DFT results

At the r2SCAN meta-GGA level, monoclinic AlMg11Y (C2/m) shows a resistivity times mean free path along worst axis of 23.8 ×10⁻¹⁶ Ω m².